Ca4Sn2N, (001) film, about 7 Å thick (on the ordered crystal's own axes) / MS-PBEl / electron work function 3.1 eV
Ba4AgGe [C2/c] / HSE06 / mean density of states in a window of roughly ±0.4 eV centred on E_F 0.734 states/eV per atom